Calculations on NbNiTe5 [Cmcm] with r2SCAN+rVV10 yield a states at the Fermi level of 0.27 per eV per atom.
With r2SCAN, we obtain for Mg5In3 [Cmmm] an interband ε2 (0.5 eV) of 99, an interband ε2 (0.75 eV) of 64, an interband ε2 (1 eV) of 36, an interband ε2 (1.25 eV) of 42, an interband ε2 (1.5 eV) of 45 and an interband ε2 (2 eV) of 22.
Calculations on Ti$_4$Mn$_3$Ga [P4/mmm] with r2SCAN yield a magnetisation of 0.16 T and a spin polarisation at Fermi level of -51 %.
With r2SCAN, we obtain for La$_2$MgPt$_3$Sn$_4$ [P$\bar{4}$m2] a states at Fermi level with spin-orbit coupling of 0.37 per eV per atom.